Task: estimate the TASK result for Al on In's site with added H near the interface of amorphous HfO2 on amorphous In2O3 (3.0 Å into the amorphous In2O3 from interface 1) (remark: one site in one model; one charge is only metastable; the glass itself may hold the carrier; the same calculation in HSE06 missed its lab check).
Answer: E(+2/+1) − EV, with EV of amorphous In2O3 -0.06 eV